DFT results

When gadolinium at the niobium position in trigonal niobium monosulfide (No. 156) (1 in every 18 substituted) is calculated with PBEsol, the substitution energy is -1.07 eV.
When gold at the rhodium position in triclinic Sr$_5$RhAg$_2$ (No. 2) (1 in every 4 substituted) is calculated with PET-OMAD-S (machine-learned potential), the substitution energy is -1.23 eV.
We ran PBEsol on Cl substituting for N (site 5 of 8) in Cr2TiNbN4 (P1) (1 in 16) (remark: doubtful) and found that its substitution energy is 3.08 eV.
When niobium at the hafnium position in tetragonal Hf$_2$Ge (No. 140) (1 in every 16 substituted) is calculated with SevenNet-0 (machine-learned potential), the substitution energy is 0.35 eV.
When rubidium at the cesium position in cubic Cs$_2$KNiF$_6$ (No. 225) (1 in every 8 substituted) is calculated with r²SCAN+rVV10, the substitution energy is 1.30 eV.
We ran r²SCAN+SOC on calcium at the magnesium position (13-fold site) in anticotunnite magnesium silicide (1 in every 32 substituted) (remark: doubtful: it includes the strain energy of another functional's geometry) and found that its substitution energy is -1.08 eV.
When nitrogen at the carbon position in tetragonal tantalum carbide (No. 139) (1-in-16 doping, with -1.6% equibiaxial strain parallel to (001)) is calculated with PET-OMAD-S (machine-learned potential), the substitution energy is -1.22 eV.
We ran PET-OMat-S (machine-learned potential) on iron at the silver position in tetragonal Ti$_2$Ag (No. 139) (1 in every 9 substituted) and found that its substitution energy is 0.77 eV.
We ran PET-OMat-S (machine-learned potential) on lead at the silicon position (8-fold site) in hexagonal Nb$_5$Si$_4$ (No. 193) (1 in every 16 substituted) and found that its substitution energy is 3.95 eV.
We ran r²SCAN on Ag substituting for Pd (6-fold site) in BaPd5 (P6/mmm) (1 in 30) and found that its substitution energy is 0.04 eV.
When lutetium at the yttrium position in hexagonal MgYPt$_2$P$_2$ (No. 194) (1 in every 6 substituted) is calculated with rev-vdW-DF2 (remark: doubtful: it includes the strain energy of another functional's geometry), the substitution energy is 0.43 eV.
When iron at the cobalt position in tetragonal CaCo$_2$BP (No. 107) (1 in every 10 substituted) is calculated with SevenNet-0 (machine-learned potential), the substitution energy is 0.17 eV.
We ran rev-vdW-DF2 on B substituting for Sb (3-fold site) in stibnite Sb2S3 (Pnma) (1 in 24) (remark: doubtful: it includes the strain energy of another functional's geometry) and found that its substitution energy is 0.35 eV.
We ran PET-OMat-S (machine-learned potential) on lanthanum at the yttrium position in monoclinic YSnF$_7$ (No. 4) (1 in every 4 substituted) and found that its substitution energy is -0.03 eV.
We ran HSE06 on titanium at the vanadium position in triclinic NiV$_2$S$_4$ (No. 2) (1 in every 10 substituted) (remark: doubtful: the cell isn't fully relaxed) and found that its substitution energy is -0.89 eV.
When gallium at the aluminum position in CNAS (Ca$_3$Al$_3$Si$_2$NbO$_{14}$) (1 in every 6 substituted) is calculated with r²SCAN+rVV10, the substitution energy is 3.04 eV.
When Ag substituting for Pt (next to 8 Nb and 4 Pt) in Nb2Pt3 (C2/m) (1 in 21) is calculated with PBEsol, the substitution energy is 1.76 eV.
We ran LDA on indium at the silicon position (site 2 of 3) in tetragonal ordered Sn$_{0.1875}$Si$_{0.3125}$Ge$_{0.5}$ (No. 82) (1 in every 10 substituted) (remark: doubtful: it includes the strain energy of another functional's geometry) and found that its substitution energy is 0.44 eV.
We ran PET-MAD-S 1.6 (machine-learned potential) on selenium at the tellurium position (site 1 of 2) in cubic Pd$_{13}$Te$_3$ (No. 227) (1 in every 6 substituted) and found that its substitution energy is 0.36 eV.
When zinc at the platinum position (next to 6 Pd and 6 Pt) in monoclinic YPt$_2$Pd$_3$ (No. 12) (1 in every 12 substituted) is calculated with r²SCAN+SOC (remark: doubtful: it includes the strain energy of another functional's geometry), the substitution energy is -0.41 eV.
When Pb substituting for Ga (next to 3 As and 1 P) in InGa3PAs3 (P1) (1 in 12) is calculated with r²SCAN+rVV10 (remark: doubtful), the substitution energy is 1.72 eV.
When zirconium at the hafnium position (6-fold site) in tetragonal Hf$_5$Si$_4$ (No. 92) (1 in every 20 substituted) is calculated with r²SCAN+SOC (remark: doubtful: it includes the strain energy of another functional's geometry), the substitution energy is -0.08 eV.
When aluminum at the silicon position in trigonal InSiS$_3$ (No. 162) (1 in every 6 substituted) is calculated with rSCAN (remark: doubtful: it includes the strain energy of another functional's geometry), the substitution energy is 0.18 eV.
When lithium at the silver position (site 1 of 2) in tetragonal Ag$_2$GaSnSe$_4$ (No. 82) (1 in every 10 substituted) is calculated with MACE-MPA-0 (machine-learned potential), the substitution energy is -1.77 eV.